Calculated properties

[rev-vdW-DF2] Mo((CH3)3CN)2(CH3NCH2)(N(CH3)2) adsorbed on Si-terminated tetragonal MoSi2(112): minimum bond length from adsorbed-species molybdenum to surface silicon = 2.99 Å, nearest-neighbour distance from adsorbate Mo to surface Mo = 3.15 Å, minimum bond length from adsorbed-species carbon to surface silicon = 1.98 Å, minimum bond length from adsorbed-species nitrogen to surface silicon = 1.85 Å, largest Mo-N bond length inside the adsorbate = 2.28 Å, largest C-N bond length inside the adsorbate = 1.50 Å
[rev-vdW-DF2] MoCl5 on clean CoSi2(111) with a Si-Co-Si trilayer termination, coverage 0.91 per nm², intact (remark: at best metastable, as a reacted form is lower in r2SCAN+rVV10): min. d(Mo–Si), adsorbate Mo to surface Si = 2.47 Å